DFT results

With r2SCAN meta-GGA, we obtain for Ba<sub>3</sub>Pd<sub>2</sub>Ag<sub>7</sub> (R-3m) a unscreened plasma energy of free electrons of 3.49 eV, a least unscreened plasma energy over polarisations of 3.37 eV, a lowest plasmon of 8.19 eV, a plasmonic quality −ε1/ε2 at 633 nm of 0.46, a sunlight absorbed by an opaque piece of 39 % and a daylight through a 10 nm film of 39 %.
With r2SCAN meta-GGA, we obtain for Hf<sub>3</sub>NbAl<sub>2</sub> (P-3m1) a net magnetic moment of 0.00 μB/atom.